{"compound": "triclinic HgGa2TeS3", "space_group": "P1", "method": "r2SCAN+rVV10 shifted to the HSE06 gap", "refractive index at long wavelengths": 2.63, "electronic permittivity": 6.93, "refractive index at 589 nm": 2.92, "birefringence at long wavelengths": 0.106, "birefringence at 589 nm": 0.179, "onset of direct absorption at 1 per μm [eV]": 2.28}
{"compound": "triclinic C14H18N2OS", "space_group": "P-1", "method": "r2SCAN+rVV10 shifted to the HSE06 gap", "refractive index at long wavelengths": 1.73, "electronic permittivity": 2.98, "refractive index at 589 nm": 1.77, "birefringence at long wavelengths": 0.211, "birefringence at 589 nm": 0.236, "Abbe number": 24}
{"compound": "monoclinic RbLiSnAs2", "space_group": "C2/m", "method": "r2SCAN+rVV10 shifted to the HSE06 gap", "refractive index at long wavelengths": 2.93, "electronic permittivity": 8.58, "refractive index at 589 nm": 3.03, "birefringence at long wavelengths": 0.534, "birefringence at 589 nm": 0.278, "onset of direct absorption at 1 per μm [eV]": 0.69}
{"compound": "rhombohedral CsNa2GdBr6", "space_group": "R3", "method": "r2SCAN+rVV10 shifted to the HSE06 gap", "refractive index at long wavelengths": 1.68, "electronic permittivity": 2.83, "refractive index at 589 nm": 1.70, "birefringence at long wavelengths": 0.004, "birefringence at 589 nm": 0.004, "Abbe number": 43}
{"compound": "monoclinic C8H4N8Tl2", "space_group": "C2/c", "method": "r2SCAN+rVV10 shifted to the HSE06 gap", "refractive index at long wavelengths": 2.03, "electronic permittivity": 4.13, "refractive index at 589 nm": 2.12, "birefringence at long wavelengths": 0.448, "birefringence at 589 nm": 0.546, "Abbe number": 15}
{"compound": "orthorhombic LiBaNpTe3", "space_group": "Cmcm", "method": "r2SCAN+rVV10 shifted to the HSE06 gap", "refractive index at long wavelengths": 2.64, "electronic permittivity": 6.97, "refractive index at 589 nm": 2.78, "birefringence at long wavelengths": 0.142, "birefringence at 589 nm": 0.252, "onset of direct absorption at 1 per μm [eV]": 1.66}
{"compound": "monoclinic KNiRhS3", "space_group": "P2_1/m", "method": "r2SCAN shifted to the HSE06 gap", "refractive index at long wavelengths": 2.87, "electronic permittivity": 8.24, "refractive index at 589 nm": 3.77, "birefringence at long wavelengths": 0.754, "birefringence at 589 nm": 1.694, "onset of direct absorption at 1 per μm [eV]": 2.08}
{"compound": "triclinic NiP2O7", "space_group": "P-1", "method": "r2SCAN+U shifted to the HSE06 gap", "refractive index at long wavelengths": 2.27, "electronic permittivity": 5.15, "refractive index at 589 nm": 1.61, "birefringence at long wavelengths": 0.988, "birefringence at 589 nm": 0.391, "onset of direct absorption at 1 per μm [eV]": 1.14}
{"compound": "SrBeAsF", "space_group": "P4/nmm", "method": "r2SCAN shifted to the HSE06 gap", "refractive index at long wavelengths": 2.52, "electronic permittivity": 6.33, "refractive index at 589 nm": 2.72, "birefringence at long wavelengths": 0.253, "birefringence at 589 nm": 0.372, "onset of direct absorption at 1 per μm [eV]": 2.69}
{"compound": "K3TmSb2O6", "space_group": "P-3m1", "method": "r2SCAN shifted to the HSE06 gap", "refractive index at long wavelengths": 1.86, "electronic permittivity": 3.45, "refractive index at 589 nm": 1.91, "birefringence at long wavelengths": 0.078, "birefringence at 589 nm": 0.098, "Abbe number": 21}
{"compound": "monoclinic Ag2PdF7", "space_group": "C2/c", "method": "r2SCAN shifted to the HSE06 gap", "refractive index at long wavelengths": 2.43, "electronic permittivity": 5.92, "refractive index at 589 nm": 2.27, "birefringence at long wavelengths": 1.250, "birefringence at 589 nm": 0.471, "onset of direct absorption at 1 per μm [eV]": 1.24}
{"compound": "BeNiPdO4", "space_group": "Imma", "method": "r2SCAN+U shifted to the HSE06 gap", "refractive index at long wavelengths": 2.54, "electronic permittivity": 6.45, "refractive index at 589 nm": 2.81, "birefringence at long wavelengths": 0.083, "birefringence at 589 nm": 0.133, "onset of direct absorption at 1 per μm [eV]": 2.27}
{"compound": "monoclinic Cs3PaU2As6", "space_group": "C2/m", "method": "r2SCAN+rVV10 shifted to the HSE06 gap", "refractive index at long wavelengths": 3.16, "electronic permittivity": 9.98, "refractive index at 589 nm": 3.26, "birefringence at long wavelengths": 0.703, "birefringence at 589 nm": 0.219, "onset of direct absorption at 1 per μm [eV]": 1.44}
{"compound": "La2CdO2S2", "space_group": "P42/nmc", "method": "r2SCAN shifted to the HSE06 gap", "refractive index at long wavelengths": 2.28, "electronic permittivity": 5.22, "refractive index at 589 nm": 2.38, "birefringence at long wavelengths": 0.031, "birefringence at 589 nm": 0.038, "Abbe number": 17}
{"compound": "hexagonal Rb6Si10O23", "space_group": "P-62m", "method": "r2SCAN shifted to the HSE06 gap", "refractive index at long wavelengths": 1.51, "electronic permittivity": 2.29, "refractive index at 589 nm": 1.52, "birefringence at long wavelengths": 0.010, "birefringence at 589 nm": 0.010, "Abbe number": 72}
{"compound": "orthorhombic MgV4O10", "space_group": "Amm2", "method": "r2SCAN+U shifted to the HSE06 gap", "refractive index at long wavelengths": 1.99, "electronic permittivity": 3.97, "refractive index at 589 nm": 2.06, "birefringence at long wavelengths": 0.146, "birefringence at 589 nm": 0.125, "onset of direct absorption at 1 per μm [eV]": 2.28}
{"compound": "tetragonal Ag4TiTe4", "space_group": "I-42m", "method": "r2SCAN+rVV10 shifted to the HSE06 gap", "refractive index at long wavelengths": 3.06, "electronic permittivity": 9.36, "refractive index at 589 nm": 4.36, "birefringence at long wavelengths": 0.021, "birefringence at 589 nm": 0.144, "onset of direct absorption at 1 per μm [eV]": 1.94}
{"compound": "triclinic RbCu(SO4)2", "space_group": "P-1", "method": "r2SCAN shifted to the HSE06 gap", "refractive index at long wavelengths": 2.06, "electronic permittivity": 4.25, "refractive index at 589 nm": 2.76, "birefringence at long wavelengths": 0.704, "birefringence at 589 nm": 1.772, "onset of direct absorption at 1 per μm [eV]": 2.20}
{"compound": "triclinic CsLuP2S6", "space_group": "P-1", "method": "r2SCAN+rVV10 shifted to the HSE06 gap", "refractive index at long wavelengths": 2.18, "electronic permittivity": 4.74, "refractive index at 589 nm": 2.27, "birefringence at long wavelengths": 0.204, "birefringence at 589 nm": 0.236, "Abbe number": 19}
{"compound": "monoclinic BaPb5S6", "space_group": "C2/m", "method": "r2SCAN shifted to the HSE06 gap+SOC", "refractive index at long wavelengths": 3.50, "electronic permittivity": 12.3, "refractive index at 589 nm": 4.25, "birefringence at long wavelengths": 0.046, "birefringence at 589 nm": 0.217, "onset of direct absorption at 1 per μm [eV]": 1.28}
{"compound": "tetragonal GdTb(PO4)2", "space_group": "I-4m2", "method": "r2SCAN shifted to the HSE06 gap", "refractive index at long wavelengths": 1.69, "electronic permittivity": 2.87, "refractive index at 589 nm": 1.70, "birefringence at long wavelengths": 0.067, "birefringence at 589 nm": 0.069, "Abbe number": 90}
{"compound": "Rb2PbThSe4", "space_group": "P2/m", "method": "r2SCAN+rVV10 shifted to the HSE06 gap", "refractive index at long wavelengths": 2.44, "electronic permittivity": 5.98, "refractive index at 589 nm": 2.65, "birefringence at long wavelengths": 0.227, "birefringence at 589 nm": 0.324, "onset of direct absorption at 1 per μm [eV]": 3.10}
{"compound": "K2TeF7", "space_group": "C2/c", "method": "r2SCAN shifted to the HSE06 gap", "refractive index at long wavelengths": 1.58, "electronic permittivity": 2.50, "refractive index at 589 nm": 1.38, "birefringence at long wavelengths": 0.063, "birefringence at 589 nm": 0.107, "onset of direct absorption at 1 per μm [eV]": 1.70}
{"compound": "tetragonal LiCd2InS4", "space_group": "I-42m", "method": "r2SCAN shifted to the HSE06 gap", "refractive index at long wavelengths": 2.22, "electronic permittivity": 4.93, "refractive index at 589 nm": 2.35, "birefringence at long wavelengths": 0.005, "birefringence at 589 nm": 0.006, "onset of direct absorption at 1 per μm [eV]": 2.73}
{"compound": "monoclinic LuY15O24", "space_group": "C2", "method": "r2SCAN shifted to the HSE06 gap", "refractive index at long wavelengths": 1.89, "electronic permittivity": 3.56, "refractive index at 589 nm": 1.92, "birefringence at long wavelengths": 0.001, "birefringence at 589 nm": 0.001, "Abbe number": 45}
{"compound": "orthorhombic K2NiVS4", "space_group": "Fddd", "method": "r2SCAN shifted to the HSE06 gap", "refractive index at long wavelengths": 2.25, "electronic permittivity": 5.06, "refractive index at 589 nm": 2.69, "birefringence at long wavelengths": 0.418, "birefringence at 589 nm": 0.697, "onset of direct absorption at 1 per μm [eV]": 2.03}
{"compound": "orthorhombic dihydrogen monoxide (H2O)", "space_group": "C222_1", "method": "r2SCAN+rVV10 shifted to the HSE06 gap", "refractive index at long wavelengths": 1.40, "electronic permittivity": 1.97, "refractive index at 589 nm": 1.41, "birefringence at long wavelengths": 0.039, "birefringence at 589 nm": 0.041, "Abbe number": 83, "experimental value": "H2O (ice, P63/mmc): electronic permittivity 1.72 (optical value); H2O (ice, hexagonal, P63/mmc): refractive index 1.309 (at 589 nm), size of the birefringence 0.0014 (at 589 nm)"}
{"compound": "triclinic C13H17NO3SSe2", "space_group": "P-1", "method": "r2SCAN+rVV10 shifted to the HSE06 gap", "refractive index at long wavelengths": 1.80, "electronic permittivity": 3.26, "refractive index at 589 nm": 1.85, "birefringence at long wavelengths": 0.152, "birefringence at 589 nm": 0.186, "onset of direct absorption at 1 per μm [eV]": 2.69}
{"compound": "triclinic C2H6N8O4", "space_group": "P-1", "method": "r2SCAN+rVV10 shifted to the HSE06 gap", "refractive index at long wavelengths": 1.71, "electronic permittivity": 2.94, "refractive index at 589 nm": 1.76, "birefringence at long wavelengths": 0.440, "birefringence at 589 nm": 0.495, "Abbe number": 23}
{"compound": "Na3AcPu2S6", "space_group": "C2/m", "method": "r2SCAN shifted to the HSE06 gap", "refractive index at long wavelengths": 2.14, "electronic permittivity": 4.60, "refractive index at 589 nm": 2.23, "birefringence at long wavelengths": 0.179, "birefringence at 589 nm": 0.231, "Abbe number": 14}
{"compound": "Rb2AgBr2Cl2", "space_group": "Pmm2", "method": "r2SCAN+rVV10 shifted to the HSE06 gap", "refractive index at long wavelengths": 2.04, "electronic permittivity": 4.18, "refractive index at 589 nm": 1.62, "birefringence at long wavelengths": 0.678, "birefringence at 589 nm": 0.201, "onset of direct absorption at 1 per μm [eV]": 1.48}
{"compound": "monoclinic AgSbH2Cl8", "space_group": "C2/m", "method": "r2SCAN+rVV10 shifted to the HSE06 gap", "refractive index at long wavelengths": 1.82, "electronic permittivity": 3.32, "refractive index at 589 nm": 1.88, "birefringence at long wavelengths": 0.091, "birefringence at 589 nm": 0.102, "onset of direct absorption at 1 per μm [eV]": 2.56}